PET-OMAD-S+D3(BJ) (machine-learned potential) predicts that AlN in Fm-3m (-2% biaxial strain in the (110) plane) has an E(ε) − E(0) of 14.63 meV/atom and an average in-plane normal stress (+ tensile, − compressive) of -14.85 GPa.
PET-OMat-S (machine-learned potential) predicts that ordered Sr2Cd0.5Hg0.5As2 in Cm (+1% (001) biaxial strain, out-of-plane dimension fixed) has an E(ε) − E(0) of 1.853 meV/atom and an average in-plane normal stress (+ tensile, − compressive) of 0.977 GPa.
GGA-PBEsol gives Cs2NaIrCl6 in Fm-3m (+1.6% uniaxial strain parallel to [110]) an E(ε) − E(0) of 0.631 meV/atom and a uniaxial tensile stress (negative in compression) of 0.469 GPa.
rigid-ion Morse (force field) gives θ-Al2O3 in C2/m (-0.5% uniaxial strain parallel to [010]) an E(ε) − E(0) of 0.210 meV/atom and a uniaxial tensile stress (negative in compression) of -1.570 GPa.
PET-OMAD-S (machine-learned potential) gives Mg3Zn2O5 in R-3m (+1.6% biaxial strain in the (0001) plane) an E(ε) − E(0) of 5.393 meV/atom and an average in-plane normal stress (+ tensile, − compressive) of 5.435 GPa.
MACE-MPA-0 (machine-learned potential) predicts that KTlCu4Nb2S8 in Pm ((100)-plane biaxial strain: -1%) has an E(ε) − E(0) of 0.700 meV/atom and an average in-plane normal stress (+ tensile, − compressive) of -0.463 GPa.
DFT-LDA predicts that ordered Ga0.5Al0.5As in P3m1 ((0001)-plane biaxial strain: +0.5%) has an E(ε) − E(0) of 0.478 meV/atom and an average in-plane normal stress (+ tensile, − compressive) of 0.845 GPa.
MACE-MPA-0 (machine-learned potential) predicts that LiIBr2 in P6_3/mmc (+2% uniaxial strain parallel to [1-100]) has an E(ε) − E(0) of 0.647 meV/atom and a uniaxial tensile stress (negative in compression) of 0.325 GPa.
PET-OMat-S (machine-learned potential) predicts that CuPbAsO4 in P-1 ((001)-plane biaxial strain: -0.75%) has an E(ε) − E(0) of 0.415 meV/atom and an average in-plane normal stress (+ tensile, − compressive) of -0.532 GPa.
DFT-LDA predicts that ordered Si0.5Ge0.25Sn0.25 in Fmm2 (+1.5% strain along [001], no Poisson relaxation) has an E(ε) − E(0) of 2.024 meV/atom and a uniaxial tensile stress (negative in compression) of 1.704 GPa.
r²SCAN+D4 gives BeHgZnS3 in Imm2 (+1.5% (100) biaxial strain, out-of-plane dimension fixed) an E(ε) − E(0) of 4.992 meV/atom and an average in-plane normal stress (+ tensile, − compressive) of 2.671 GPa.
r2SCAN meta-GGA predicts that ordered Sn0.125Si0.875 in R3m ((0001)-plane biaxial strain: -2%) has an E(ε) − E(0) of 10.86 meV/atom and an average in-plane normal stress (+ tensile, − compressive) of -3.917 GPa.